DFT results

According to r2SCAN with HSE06 band edges, the point defect V_Cu in Cu2HgSnSeS3 (Cm, No. 8) has a (0/1−) level relative to the valence band maximum of 0.05 eV and a (0/1−) level's depth below the conduction band minimum of 0.57 eV.
At the HSE06 level, the (110) surface of zinc gallium vanadium oxide (ZnGa$_{2}$VO$_{6}$) (C2/c) (outermost layer O, subsurface O and V, from the bulk band edges) shows an E$_{vac}$ − E$_{CBM}$ of 4.5 eV.